{"compound": "V2ErNa3O8", "space_group": "#14", "method": "r²SCAN", "optical dielectric constant calculated with r2SCAN": 3.25}
{"compound": "VCo2B4", "space_group": "Immm", "method": "r²SCAN", "volume [Å^3/atom]": 7.7}
{"compound": "(102) AlPt4La2Si3 surface", "space_group": "#115", "method": "r²SCAN", "surface energy [J m-2]": 1.37}
{"compound": "Al8Fe4Dy", "space_group": "#139", "method": "r²SCAN", "volume [Å^3/atom]": 14.5}
{"compound": "Sr7PbTa32O88", "space_group": "P312", "method": "HSE06", "bandgap calculated with spin–orbit coupling (SOC) [eV]": 4.30}
{"compound": "WTa8Zr7C16", "space_group": "#2", "method": "r²SCAN", "total magnetic moment per atom [μB per atom]": 0.00}
{"compound": "Au2Sn3", "space_group": "P63/mmc", "method": "r2SCAN+rVV10", "shear modulus [GPa]": 17, "modulus of elasticity [GPa]": 48}
{"compound": "ordered GeTe0.75Se0.25", "space_group": "#13", "method": "G0W0 with spin-orbit coupling", "theoretical band gap E_g [eV]": 0.50}